DD-r²SCAN gives interstitial Zr in monoclinic ZrO2 (P21/c) (net spin 0 μB at charge +2 and 1 μB at charge +1) (remark: a lower electronic state was found; such barriers missed their lab check, and real ones can be far lower) an electron capture barrier E<sub>b</sub> (classical, CCD, initial charge state q = +2) of 0.29 eV and a non-radiative electron-capture barrier by Marcus theory, starting from charge state +2 of 0.25 eV.